{"formula": "amorphous InGaZnO4 generated with a cooling rate of 270 K/ps", "case": "H atom (neighbours Zn at 1.71 Å (which has 3 O), Zn at 1.85 Å (4 O); nearest O at 2.50 and 2.57 Å) with the most spin in its sphere at interstitial H (charge 0; as H on metal; nearest metals Zn at 1.7 Å, Zn at 1.9 Å, In at 2.7 Å, Ga at 2.9 Å and Ga at 3.1 Å)", "xc": "LAK on r2SCAN geometries", "remark": "a learned potential made the glass; the structure isn't a minimum in HSE06; this form is never the stable one in HSE06", "¹H Fermi contact hyperfine coupling [MHz]": 612, "¹H hyperfine interaction along the principal axis of weakest coupling [MHz]": 609, "¹H hyperfine coupling tensor principal component (intermediate in magnitude) [MHz]": 611, "¹H HFCC (largest-magnitude principal component) [MHz]": 615}